monoclinic Nb2TaHfS8 in C2/m, No. 12, (100) plane strained biaxially by +3%; vdW-DF-C09; electronic DOS in a window of about ±0.4 eV centered on the Fermi energy 0.442 states/eV per atom
ScMnSi in Pnma, on the lattice of ScMnGe; DFT (r2SCAN); electronic DOS in a window of about ±0.4 eV centered on the Fermi energy 0.666 states/eV per atom; maximum local spin moment 3.279 Bohr magnetons
monoclinic Zn8Pd3 in C2/m, No. 12; hybrid DFT (HSE06); electronic DOS in a window of about ±0.4 eV centered on the Fermi energy 0.219 states/eV per atom
trigonal GaBNSb in P3m1, No. 156, at p = 4.5 GPa; r²SCAN+rVV10; electronic DOS in a window of about ±0.4 eV centered on the Fermi energy 0.134 states/eV per atom